Computed values

W6RuC7 [P63/mmc] / DFT-r2SCAN / first-stage gravimetric Ni uptake capacity: 109.4 %
BP(110)–AuGa2 interface / DFT-r2SCAN / interface energy per unit area: 1.44 J m-2
bcc K(110)/rock-salt MgO(100), lattice match 2 / r2SCAN+rVV10 with HSE06 band edges (remark: this method failed a lab check: a barrier's change between two metals on one substrate) / E_c − E_F at the interface: 2.35 eV / E_F − E_v at the interface: 4.34 eV
RaLaFe2O5 [Pmm2] / DFT-r2SCAN / net magnetization: 0.00 μB per atom
TaN(10-11) [P-62m]/tetragonal Ga2AsP(112) [zincblende (110)] / r2SCAN+rVV10 with HSE06 band edges (remark: this method failed a lab check: a barrier's change between two metals on one substrate) / E_c − E_F at the interface: 0.814 eV / E_F − E_v at the interface: 0.945 eV
Fd-3m Si(100) on R-3m B6O(10-11) / r2SCAN+rVV10 / work of separation: 3.09 J m-2 / smallest cross-interface atomic separation: 1.78 Å / dipole potential step across the interface: -1.00 eV
rock-salt KF(100) on top of cubic SrO(100), lattice match 2 / r2SCAN+rVV10 / work of separation: 0.269 J m-2 / smallest cross-interface atomic separation: 2.79 Å / dipole potential step across the interface: -0.635 eV
ZnIn2SnP4 [I-42m] / DFT-r2SCAN / formation enthalpy: -0.32 eV atom⁻¹